* GdNiAl2 (space group No. 63), (010) facet: r2SCAN surface energy 1.3 J/m^2
* UHf4N5 (space group No. 166), (01-12) facet: r2SCAN surface energy 2.4 J/m^2